DFT results

Calculations on V_O near the interface of m-ZrO2 (001) over amorphous SiO2 (1.5 Å into the monoclinic ZrO2 from interface 1, at a site bonded to 3 Zr) with DFT (r2SCAN) (remark: one site in one model; the same calculation in HSE06 missed its lab check) yield a transition level above valence band of monoclinic ZrO2 (+1/0) of 3.30 eV.